First-principles data

Within OFR2, monoclinic Y4PNS2 (P2/m, #10) is found to have a heat of formation of -2.01 eV atom⁻¹.
BaZn3In (I4mm) was studied in HSE06, where its heat of formation equals -0.24 eV atom⁻¹.
Within MS2, antiperovskite InMn3N (Pm-3m, #221) is found to have a heat of formation of -0.22 eV atom⁻¹.
hexagonal GaHf2B6 (P6/mmm, #191) was studied in HSE06, where its heat of formation equals -0.47 eV atom⁻¹.